DFT results

clean (0001) face of Al₂O₃ in the alpha phase, C atom (bonded to H and 2 C) of intact adsorbed hexafluoroacetylacetone (enol), coverage 0.73 × 10¹⁴ cm⁻²; r2SCAN on r2SCAN+rVV10 geometries (remark: at best metastable, as a reacted form is lower; a bond of the surface opens); Bader charge of C (ground state): 0.21 e; Bader charge of C (with the core hole, counting its charge): -1.19 e; adsorbate's gain of Bader electrons with the core hole (which overstates the charge transfer): 0.17
clean TiN(100) surface, C atom (bonded to 4 C) of intact adsorbed tBuCOOH, coverage 0.86 × 10¹⁴ cm⁻²; r2SCAN on r2SCAN+rVV10 geometries (remark: at best metastable, as a reacted form is lower); Bader charge of C (ground state): 0.08 e
fluorinated (-111) facet of m-HfO₂ (θ_F = 18.3 nm⁻²), C atom (bonded to 2 H, C and S) of intact adsorbed EtSH, coverage 0.76 × 10¹⁴ cm⁻²; r2SCAN on r2SCAN+rVV10 geometries (remark: the surface is metastable, as it has a lower form; a bond of the surface opens); Bader charge of C (ground state): -0.09 e; Bader charge of C (with the core hole, counting its charge): -1.07 e; adsorbate's gain of Bader electrons with the core hole (which overstates the charge transfer): 0.12
Mo(110) slab with a p(2×1) array of O adatoms in threefold-coordinated hollows (½ monolayer), C atom (bonded to 2 H, C and Al; C-C 1.53 Å, C-Al 1.97 Å) of intact adsorbed AlEt3, coverage 0.89 × 10¹⁴ cm⁻²; r2SCAN on r2SCAN+rVV10 geometries (remark: at best metastable, as a reacted form is lower); Bader charge of C (ground state): -0.64 e; Bader charge of C (with the core hole, counting its charge): -1.28 e; adsorbate's gain of Bader electrons with the core hole (which overstates the charge transfer): 0.38
clean Rh(111) surface, C atom (bonded to H and 2 C, and to Rh of the surface; C-C 1.44 to 1.46 Å, C-surface Rh 2.20 Å) of intact adsorbed Ru(EtCp)2, coverage 1.01 × 10¹⁴ cm⁻²; r2SCAN on r2SCAN+rVV10 geometries (remark: partly dissociated, with a bond stretched by over 18%); Bader charge of C (ground state): -0.08 e; Bader charge of C (with the core hole, counting its charge): -1.16 e; adsorbate's gain of Bader electrons with the core hole (which overstates the charge transfer): 0.92
α-cristobalite SiO₂ (101) with silanol number αOH = 4.9 nm⁻² (single silanols), C atom (in C4H12NO3Si; bonded to 2 H, O and N) of the adsorbed product of the step O-SiMe2(NMe2)* + O3 → O-SiMe2(NMeCH2-OOOH)* (earlier: SiMe2(NMe2)2 binds at O-H and loses NMe2 as HNMe2), coverage 0.61 × 10¹⁴ cm⁻²; r2SCAN on r2SCAN+rVV10 geometries (remark: the product may have lower forms); Bader charge of C (ground state): 0.89 e; Bader charge of C (with the core hole, counting its charge): -0.27 e; adsorbate's gain of Bader electrons with the core hole (which overstates the charge transfer): 0.10
GaSb in F-43m, C_Sb at the ISF on the (111) plane, defect charge of -1; DFT (r2SCAN); Bader charge of C (on the site nearest the fault plane): -1.39 e; distance from C to its nearest atom (on the site nearest the fault plane): 2.069 Å; Bader charge of C (far from the fault): -1.38 e; distance from C to its nearest atom (far from the fault): 2.071 Å
gaseous trichloro(methyl)silane (SiMeCl3), C atom (bonded to 3 H and Si), isolated molecule; r2SCAN on r2SCAN+rVV10 geometries; Bader charge of C (ground state): -0.80 e; Bader charge of C (with the core hole, counting its charge): -1.45 e
4H-SiC, defect pair of a B atom occupying a C lattice site and a vacancy on the C sublattice, 4H phase, q = -1, C lattice site with 4 C–Si distances of 1.89 Å; DFT (r2SCAN); Bader charge of C (mean over 2 atoms 3.3 Å from the defect's centre): -2.63 e; Bader charge of Si (one atom 3.3 Å from the defect's centre): 2.49 e; Bader charge of C (one atom 3.5 Å from the defect's centre): -2.73 e; Bader charge of C (one atom 4.4 Å from the defect's centre): -2.66 e
gaseous (1,5-cyclooctadiene)(ethylcyclopentadienyl)iridium (Ir(EtCp)(cod)), C atom (bonded to H, 2 C and Ir; C-C 1.43 Å, C-Ir 2.24 Å; one of 2 alike), isolated molecular species; r2SCAN on r2SCAN+rVV10 geometries; Bader charge of C (ground state): -0.18 e; Bader charge of C (with the core hole, counting its charge): -1.22 e; range of the initial-state C 1s shifts over the like atoms (highest less lowest): 0.09 eV
bare NiAl(110), C atom (bonded to 3 H and N) of intact adsorbed HNEtMe, coverage 1.08 per nm²; r2SCAN on r2SCAN+rVV10 geometries; Bader charge of C (ground state): 0.31 e
bare Ta(110), C atom (in C8H10O2Ru; bonded to 3 C and Ru; one of 2 alike) of the adsorbed product of the step Ru(dmbd)(CO)3 → Ru(dmbd)(CO)2* + CO* (dmbd = 2,3-dimethylbutadiene), coverage 0.81 per nm²; r2SCAN on r2SCAN+rVV10 geometries (remark: the product may have lower forms); Bader charge of C (ground state): -0.08 e; range of the initial-state C 1s shifts over the like atoms (highest less lowest): 0.13 eV
β-Si₃N₄(0001) termination carrying 6.0 NH₂ + 6.0 NH per nm², C atom (in C12H30HfN3; bonded to 2 H, N and C; one of 6 alike) of the adsorbed product of the step N-H* + Hf(NEt2)4 → N-Hf(NEt2)3* + HNEt2, coverage 0.67 × 10¹⁴ cm⁻²; r2SCAN on r2SCAN+rVV10 geometries (remark: the product may have lower forms); Bader charge of C (ground state): 0.41 e; Bader charge of C (with the core hole, counting its charge): -0.71 e; adsorbate's gain of Bader electrons with the core hole (which overstates the charge transfer): 0.10; range of the initial-state C 1s shifts over the like atoms (highest less lowest): 0.42 eV
clean AlN(10-10) surface, C atom (bonded to H and 2 C; C-C 1.38 to 1.39 Å; one of 2 alike) of intact adsorbed pyridine, coverage 1.08 × 10¹⁴ cm⁻²; r2SCAN on r2SCAN+rVV10 geometries; Bader charge of C (ground state): 0.01 e
pristine CoSi₂(111) terminated by a complete Si–Co–Si triple layer, C atom (bonded to O and Mo; one of 5 alike) of intact adsorbed Mo(CO)6, coverage 0.91 × 10¹⁴ cm⁻²; r2SCAN on r2SCAN+rVV10 geometries (remark: at best metastable, as a reacted form is lower); Bader charge of C (ground state): 0.84 e; Bader charge of C (with the core hole, counting its charge): 0.20 e; adsorbate's gain of Bader electrons with the core hole (which overstates the charge transfer): 0.96; range of the initial-state C 1s shifts over the like atoms (highest less lowest): 0.30 eV
bare C54-TiSi2(001), C atom (in C8H21N2Si; bonded to N and 3 C; one of 2 alike) of reacted SiH2(NHtBu)2 (split into C8H21N2Si (on Si and Ti) and H (on Si)), coverage 0.64 per nm²; r2SCAN on r2SCAN+rVV10 geometries (remark: the thin slab distorts; the surface is metastable, as it has a lower form; other products may be lower); Bader charge of C (ground state): 0.34 e
bare, unpassivated amorphous InGaZnO₄, C atom (bonded to 2 F, and to O and Ga of the surface) of intact adsorbed CF2, coverage 0.86 × 10¹⁴ cm⁻²; r2SCAN on r2SCAN+rVV10 geometries (remark: one small patch, and a learned potential made the glass; at best metastable, as a reacted form is lower; a bond of the surface opens); Bader charge of C (ground state): 1.49 e; Bader charge of C (with the core hole, counting its charge): 0.67 e; adsorbate's gain of Bader electrons with the core hole (which overstates the charge transfer): 1.04
gaseous 1,3-butadiene, C atom (bonded to H and 2 C; one of 2 alike), isolated molecular species; r2SCAN on r2SCAN+rVV10 geometries; Bader charge of C (ground state): -0.07 e; Bader charge of C (with the core hole, counting its charge): -1.22 e
bare m-ZrO₂(-111) surface, C atom (in C4F4; bonded to 2 C and F) of reacted hexafluorobutadiene (split into C4F4 (on O and Zr) and 2 × F (on Zr)), coverage 0.75 × 10¹⁴ cm⁻²; r2SCAN on r2SCAN+rVV10 geometries (remark: other products may be lower); Bader charge of C (ground state): 0.38 e; Bader charge of C (with the core hole, counting its charge): -0.51 e; adsorbate's gain of Bader electrons with the core hole (which overstates the charge transfer): 0.36
Ir in Fm-3m, carbon interstitial at a coherent twin boundary (CTB) lying on (111); DFT (r2SCAN); Bader charge of C (on the lowest site in the fault): -0.69 e; distance from C to its nearest atom (on the lowest site in the fault): 2.026 Å; Bader charge of C (far from the fault): -0.67 e; distance from C to its nearest atom (far from the fault): 2.033 Å; relaxation volume (far from the fault): 8.2 Å³
clean Ru(0001) surface, C atom (in C6H18N3Ti; bonded to 3 H and N; C-N 1.44 Å) of the adsorbed product of the step Ti(NMe2)4 → Ti(NMe2)3* + NMe2*, coverage 0.99 × 10¹⁴ cm⁻²; r2SCAN on r2SCAN+rVV10 geometries (remark: the product may have lower forms); Bader charge of C (ground state): 0.39 e
clean RuAl(110) surface, C atom (in C2H5S; bonded to 3 H and C) of reacted EtSH (split into C2H5S (on Ru) and H (on Ru)), coverage 1.00 × 10¹⁴ cm⁻²; r2SCAN on r2SCAN+rVV10 geometries (remark: other products may be lower); Bader charge of C (ground state): 0.04 e; Bader charge of C (with the core hole, counting its charge): -1.11 e; adsorbate's gain of Bader electrons with the core hole (which overstates the charge transfer): 0.47
unpassivated silicon (100) in the p(2×2) tilted-dimer structure, C atom (bonded to 3 H and Al) of intact adsorbed AlHMe2, coverage 0.85 × 10¹⁴ cm⁻²; r2SCAN on r2SCAN+rVV10 geometries (remark: at best metastable, as a reacted form is lower); Bader charge of C (ground state): -0.77 e; Bader charge of C (with the core hole, counting its charge): -1.45 e; adsorbate's gain of Bader electrons with the core hole (which overstates the charge transfer): 0.32
clean c-TaN(100) with a distorted structure, C atom (in C3H5O2; bonded to 2 H and 2 C) of reacted EtCOOH (split into C3H5O2 (on Ta) and H (on Ta)), coverage 0.65 × 10¹⁴ cm⁻²; r2SCAN on r2SCAN+rVV10 geometries (remark: the thin slab distorts; the surface is metastable, as it has a lower form; other products may be lower; the hole is probably overscreened in this small cell); Bader charge of C (with the core hole, counting its charge): -1.06 e; adsorbate's gain of Bader electrons with the core hole (which overstates the charge transfer): 0.51
gaseous dimethyl disulfide (Me2S2), C atom (bonded to 3 H and S; one of 2 alike), isolated molecular species; r2SCAN on r2SCAN+rVV10 geometries; Bader charge of C (ground state): -0.07 e; Bader charge of C (with the core hole, counting its charge): -1.08 e
gaseous triisopropylaluminium (Al(iPr)3), C atom (bonded to H, 2 C and Al; one of 3 alike), isolated molecule; r2SCAN on r2SCAN+rVV10 geometries; Bader charge of C (ground state): -0.58 e; Bader charge of C (with the core hole, counting its charge): -1.28 e
bare W(110), C atom (in C6H5S; bonded to H and 2 C, and to W of the surface; C-C 1.44 Å, C-surface W 2.53 Å; one of 2 alike) of reacted PhSH (split into C6H5S (on W) and H (on W)), coverage 0.88 per nm²; r2SCAN on r2SCAN+rVV10 geometries (remark: other products may be lower); Bader charge of C (ground state): -0.21 e; Bader charge of C (with the core hole, counting its charge): -1.23 e; adsorbate's gain of Bader electrons with the core hole (which overstates the charge transfer): 0.85
gaseous (1,3-cyclohexadiene)(methylcyclopentadienyl)iridium (Ir(MeCp)(chd)), C atom (bonded to H, 2 C and Ir; C-C 1.44 Å, C-Ir 2.18 Å; one of 2 alike), isolated molecule; r2SCAN on r2SCAN+rVV10 geometries; Bader charge of C (ground state): -0.15 e; Bader charge of C (with the core hole, counting its charge): -1.19 e; range of the initial-state C 1s shifts over the like atoms (highest less lowest): 0.08 eV